r2SCAN with spin-orbit coupling run on skippenite (Bi2TeSe2) (R-3m) finished: E_inv (r2SCAN, negative for inverted bands) = 0.15 eV
r2SCAN with spin-orbit coupling run on LaSeS (P21/c) finished: E_inv (r2SCAN, negative for inverted bands) = 1.33 eV